{"formula": "one scandium atom on an unsupported GaS monolayer with one sulfur vacancy on the upper side", "case": "adsorbed from above", "xc": "r2SCAN+rVV10", "remark": "this method missed its lab check", "height above the sheet's mid-plane [Å]": 2.99}
{"formula": "reaction [Co(H2O)6]²⁺ + C5H8NO2⁻ ⇌ [Co(C5H8NO2)(H2O)4]⁺ + 2 H2O in aqueous solution", "case": "ligand, in any protonation state: L-prolinate", "xc": "PBE0-D3(BJ)/SMD//B3LYP-D4 with 12 explicit outer waters", "remark": "the same calculation in ωB97M-V/SMD missed its lab check; the method's mean absolute error on like measurements is 2.2 log units", "log10 of the binding constant at 25 °C": 9.7}
{"formula": "trinickel silicide", "sg": "Pm-3m, No. 221", "case": "N bound to the Si vacancy, N coordination: 1 Si + 4 Ni", "xc": "r2SCAN+rVV10 on rescaled r2SCAN geometries", "remark": "not checked against measurements", "binding energy of interstitial N to the vacancy (positive if they attract, without zero-point energy) [eV]": 1.15, "binding energy of interstitial N to the vacancy (positive if they attract, with zero-point energy from r2SCAN) [eV]": 1.18}
{"formula": "Nb_Co defect 0.7 Å beneath the Si-terminated (111) surface of CoSi2", "xc": "RPBE on rescaled rev-vdW-DF2 geometries", "remark": "the same calculation in rev-vdW-DF2 missed its lab check on pure metals; the thin clean slab is slightly more stable with its upper planes slid", "substitution energy (Nb taken from solid Nb, Co returned to ferromagnetic solid Co) [eV]": 1.23, "segregation energy (from the like site 3.8 Å deep, negative if this site is favored) [eV]": -0.62}
{"formula": "the intermediate in the aqueous cleavage of the Si-O bond of Si(OH)3-OSi(OH)3 (a cluster model of SiO2) by F⁻", "case": "2 further explicit waters, etchant at 1 mol/L, associative path; at this point: adduct", "xc": "ωB97M-V/SMD//B3LYP-D4", "Si-O Wiberg bond order (bond to the leaving group)": 0.56, "intrinsic atomic orbital charge on the central Si [e]": 1.91, "intrinsic atomic orbital charge on the leaving O [e]": -1.05, "Si-F Wiberg bond order (new bond)": 0.47}
{"formula": "α-cristobalite SiO2(101) with 2.4 OSiMe3 and 2.4 OH per nm²", "case": "C atom (bonded to 2 H, C and Al; C-C 1.53 Å, C-Al 1.98 Å) of intact adsorbed AlEt3, coverage 0.61 per nm²", "xc": "PBEsol ΔSCF on r2SCAN+rVV10 geometries", "remark": "its lab check passed, but had no case like this; one of several forms of this termination", "core-level C 1s binding energy (from the vacuum level of the adsorbate-free surface, calibrated to one measured line) [eV]": 287.98}
{"formula": "reaction MoO2Br2* + Al* → MoO2Br* + AlBr* on the Mo(110) surface", "xc": "RPBE//rev-vdW-DF2", "remark": "this method puts whole depositions too far uphill", "reaction energy (each species adsorbed separately) [eV]": -0.20}
{"formula": "CHC adlayer on Si-terminated TaSi2(10-12)", "case": "1.53 nm² of surface per periodic cell", "xc": "rev-vdW-DF2", "remark": "not checked against measurements; the surface itself rearranges; lies above a mixture of thinner and denser layers in rev-vdW-DF2", "mean formation energy per adsorbate (7.9 per nm², against CH4(g) and H2(g)) [eV]": 3.00, "mean formation energy per adsorbate (9.8 per nm², against CH4(g) and H2(g)) [eV]": 3.23, "mean formation energy per adsorbate (10.5 per nm², against CH4(g) and H2(g)) [eV]": 3.33}
{"formula": "substrate-free film of 11 cation layers cut parallel to (11-20) from a wurtzite-type ZnO crystal (P63mc)", "case": "bare surfaces", "xc": "r2SCAN on r2SCAN+rVV10 geometries", "remark": "not checked against measurements", "surface energy (mean of both faces) [J/m2]": 1.17, "energy relative to the bulk wurtzite (P63mc) phase [meV per cation]": 192.4, "magnitude of the difference between its faces' vacuum levels [eV]": 0.00}
{"formula": "sinoite (disilicon dinitride oxide)", "case": "Al-for-Si substitution, net magnetization 2 μB (q = +1), 1 μB (q = 0)", "xc": "DD-r2SCAN", "remark": "from an extrapolated curve; such values missed their lab check", "relaxation energy (charge +1, from the geometry of charge 0) [eV]": 1.03, "Huang Rhys factor (charge +1, from the geometry of charge 0)": 14}
{"formula": "amorphous InGaZnO4 of low density (5.24 g/cm³)", "case": "O atom (neighbours Ga at 1.85 Å (which has 4 O), Zn at 1.91 Å (3 O), Zn at 2.06 Å (4 O), Zn at 2.08 Å (3 O); 3.04 Å from the defect) at an O vacancy (charge 0; the missing O was bonded to 1 Ga and 3 Zn; nearest metals Ga at 1.6 Å, Zn at 1.7 Å, Zn at 2.5 Å, Zn at 2.6 Å and Zn at 3.7 Å)", "xc": "DFT (r2SCAN)", "remark": "not checked against measurements; a learned potential made the glass; with the core hole its sign may differ", "initial-state O 1s binding-energy shift (relative to its element's mean in the defect-free film) [eV]": 0.58, "initial-state O 1s binding-energy shift (relative to the same atom without the defect) [eV]": 0.57}
{"formula": "clean Cu(111)", "case": "ordered monolayer of the phosphonic acid C4H11O3P (R-PO(OH)2 → RPO3H* + ½ H2, R = butyl), 3.64 molecules/nm², 1 per cell", "xc": "optB88-vdW on rev-vdW-DF2 geometries", "remark": "this kind of calculation missed its lab check; such changes were mostly too negative; noisy by about 0.05 eV", "change in work function on coating [eV]": -0.97}
{"formula": "F atom elimination from RuOF4 upon gas-phase electron capture to leave the RuOF3⁻ anion", "xc": "r2SCAN-D4//ωB97X-D3(BJ)", "remark": "not checked against measurements; a ground state's spin is unsure", "thermochemical threshold energy at 0 K [eV]": 0.30}
{"formula": "Ca-Si co-doped wurtzite GaN with 16.7% Ca and 16.7% Si on the cation sites", "case": "(0001) film, +2% biaxial strain, one Ga32Ca8Si8N48 SQS", "xc": "r2SCAN+rVV10", "remark": "this method missed its lab check", "optical permittivity perpendicular to c": 5.47, "optical permittivity along c": 5.45}
{"formula": "gas-phase reaction GeCl3(OSiH3) → GeCl2(OSiH3) + Cl", "xc": "a collision-limit estimate on PBE0-D3(BJ)", "remark": "not checked against measurements", "log10 of an upper bound on the high-pressure rate constant in s⁻¹ (200 °C)": -24.2, "log10 of an upper bound on the high-pressure rate constant in s⁻¹ (300 °C)": -17.1, "log10 of an upper bound on the high-pressure rate constant in s⁻¹ (400 °C)": -12.1}
{"formula": "F occupying the oxygen site in amorphous 1:1:2 In-Ga-Zn oxide", "case": "arithmetic mean of 3 sites, each with 2 In and 1 Zn adjacent to the defect anion, EF at the CB edge, μ set by ½F2 and ½O2", "xc": "hybrid DFT (HSE06)", "remark": "a learned potential made the glass; not checked against measurements", "formation energy (charge +1) [eV]": -0.69}
{"formula": "clean Ru(0001)", "case": "ordered monolayer of the phosphonic acid C6H7O3P (R-PO(OH)2 → RPO3H* + ½ H2, R = phenyl), 3.17 molecules/nm², 1 per cell", "xc": "rev-vdW-DF2", "remark": "not checked against measurements", "reaction energy per molecule (from the uncoated surface and the gas, negative if favourable) [eV]": -2.29, "reaction energy per area (from the uncoated surface and the gas, negative if favourable) [eV/nm²]": -7.3, "work function of the uncoated surface [eV]": 5.38}
{"formula": "gallium(III) nitride", "case": "As–vacancy complex (As_N–V_N), most stable configuration on the diffusion path", "xc": "DFT (PBEsol)", "remark": "a rival form or path lies close; not checked against measurements", "lowest principal value of the elastic dipole (positive if it expands the crystal) (charge +1, Fermi level at the valence band top) [eV]": 14.4, "middle principal value of the elastic dipole (positive if it expands the crystal) (charge +1, Fermi level at the valence band top) [eV]": 19.3, "highest principal value of the elastic dipole (positive if it expands the crystal) (charge +1, Fermi level at the valence band top) [eV]": 20.6}
{"formula": "gaseous Mg(SH)", "case": "name: (sulfanyl)magnesium", "xc": "ωB97M-V//ωB97X-D3(BJ)", "Mg 3s share of the extra electron's orbital in the relaxed anion [%]": 72, "S 3p share of the extra electron's orbital in the relaxed anion [%]": 16, "share of the extra electron's orbital in the relaxed anion that lies outside the free atoms' occupied shells [%]": 10, "root-mean-square radius of the extra electron's orbital in the relaxed anion [Å]": 2.5}
{"formula": "Ti", "sg": "P63/mmc", "case": "Cu migration by the vacancy mechanism, on Ti's site, paired with a vacancy of Ti", "xc": "DFT (r2SCAN)", "magnetic moment of Cu (at the transition state) [μB]": 0.0, "relaxation volume (at the transition state) [Å³]": -10.5, "shortest Cu-Ti distance (at the transition state) [Å]": 2.47}
{"formula": "AlH3/Al3Ta(110) (Al-terminated)", "xc": "rev-vdW-DF2", "remark": "this method missed its lab check on binding energies", "harmonic free energy of adsorption at 10 Pa (200 °C) [eV]": -0.89, "harmonic free energy of adsorption at 10 Pa (300 °C) [eV]": -0.64, "harmonic free energy of adsorption at 10 Pa (400 °C) [eV]": -0.39}
{"formula": "interstitial H in amorphous In-Ga-Zn oxide (In:Ga:Zn = 10:1:1)", "case": "charge -1, as a hydroxyl whose O is bonded to In at 2.30 Å, In at 2.31 Å, with the next O 2.35 Å from H", "xc": "DFT (r2SCAN)", "remark": "a learned potential made the glass; this method's wavenumbers just missed their lab check", "harmonic O-H stretch wavenumber [cm-1]": 3600, "O-H bond length [Å]": 0.975, "Bader charge of H [e]": 0.57}
{"formula": "adsorbed NH2 on rutile SnO2(110) after fluorination to 4.7 terminal plus 4.7 bridging F per nm²", "case": "non-dissociative adsorption, θ = 0.78 nm⁻²", "xc": "r2SCAN+rVV10", "deformation energy of the surface [eV]": 0.90, "deformation energy of the adsorbate [eV]": 0.08, "interaction energy of the deformed adsorbate and surface [eV]": -1.91, "nonlocal dispersion term of the adsorption energy [eV]": -0.16, "zero-point energy change on adsorption [eV]": 0.14, "highest harmonic wavenumber of the adsorbate [cm-1]": 3533}
{"formula": "the gas-phase abstraction MoHCp(CO)3 + H → MoCp(CO)3 + H2", "xc": "ωB97X-D3(BJ)", "reaction entropy at 298 K and 1 bar [J/(mol K)]": 31.3, "zero-point contribution to the reaction enthalpy [kJ/mol]": 4.6}
{"formula": "bridged organosilica glass (SiCOH) with 25% CH2 and 75% O bridges (simulated as Si32C16O48H32)", "case": "reaction Si-C + NH3 → Si-NH2 + H-C of one molecule with one Si-C bond, for one 1.86 Å Si–C bond selected for low transition-state energy, attacked Si coordinated by 2 O and 2 C, leaving C by 2 H and 2 Si, at 105°, 106° and 126° to the breaking bond", "xc": "r2SCAN on r2SCAN+rVV10 geometries", "remark": "barely checked against measurements; the glass is a bond-switching model; probably about 0.2 eV too low, to judge by coupled cluster on molecules", "transition-state energy (relative to the free gas and the empty glass) [eV]": 1.86, "activation barrier (from the molecule's lowest state beside the bond) [eV]": 2.06}
{"formula": "N on O's site in amorphous In-Ga-Zn oxide (In:Ga:Zn = 2:1:2)", "case": "at an O site originally bonded to Ga at 1.82 Å, In at 2.17 Å, In at 2.27 Å, In at 2.31 Å, Fermi level at the conduction band minimum, against ½N2 and ½O2", "xc": "DFT (r2SCAN)", "remark": "a learned potential made the glass; not checked against measurements, and a related check on crystals missed; a single hole may be bound too weakly; one site in one model", "formation energy (charge 0) [eV]": 4.67}
{"formula": "Sn-doped Ge (Fd-3m, 8.1×10²⁰ cm⁻³, 1.85 at.% substitutional Sn)", "case": "periodic neutral impurities, r2SCAN lattice of the undoped host, spin-orbit coupling neglected, conduction band minimum taken at the L point", "xc": "HSE06 on r2SCAN geometries", "remark": "not checked against measurements", "number of free carriers per dopant in the host's bands": 0.00, "calculated gap between the doped cell's filled and empty bands (at the sampled k-points) [eV]": 0.698}
{"formula": "ordered Hf0.5Zr0.5O2", "sg": "Pc, No. 7", "case": "Ga–H complex (Ga_Hf–H_i), polar orthorhombic phase, alternating Hf and Zr (001) layers, charge state -2, C1 symmetry", "xc": "RPBE at r2SCAN's lattice", "remark": "the structure may be metastable in r2SCAN", "bond length H-Zr (at the defect) [Å]": 1.959}
{"formula": "Cr(CO)6 adsorbed on hydroxylated anatase TiO2(001), with 4.7 terminal OH per nm²", "case": "coverage 0.78 per nm², intact", "xc": "HSE06-D3//r2SCAN+rVV10", "remark": "not checked against measurements; the real surface's reconstruction is left out", "adsorption energy (negative if bound) [eV]": -0.69}
{"formula": "the gas-phase ion-pair formation e⁻ + C2H2 → C2H⁻ + H⁺ + e⁻", "case": "parent molecule: acetylene", "xc": "CCSD(T)//ωB97X-D3(BJ)", "remark": "not checked against measurements", "thermochemical threshold energy at 0 K [eV]": 16.30}
{"formula": "ZnO in the flat-layer P6_3/mmc-type hexagonal structure (planarity imposed), 50% of cation sites occupied by Mg", "case": "lattice-matched in plane to wurtzite (0001), biaxially strained by +3%, one SQS supercell (Zn24Mg24O48)", "xc": "DFT (LDA)", "remark": "not checked against measurements", "energy relative to the wurtzite film [meV per formula unit]": 28.6}
{"formula": "[Pt(NH3)2(H2O)2]²⁺(aq)", "case": "sq. planar, 2S + 1 = 1", "xc": "ωB97M-V/SMD//B3LYP-D4 with no outer waters", "intrinsic atomic orbital charge on Pt [e]": 0.85, "mean intrinsic atomic orbital charge per ammonia ligand [e]": 0.36, "mean intrinsic atomic orbital charge per water ligand [e]": 0.21, "intrinsic atomic orbital charge on the most positive H [e]": 0.452}